Simulation summary

With rev-vdW-DF2, we obtain for CdPbPCl (P3m1) an energy of formation of -0.21 eV/atom.

Calculations on TbNi9Al2 (I41/amd) with GGA-PBE yield a lattice constant a of 9.816 Å and a lattice constant c of 6.302 Å.